Li2ClBr (R-3m)
functional: r2SCAN
volume: 18.4 Å³/atom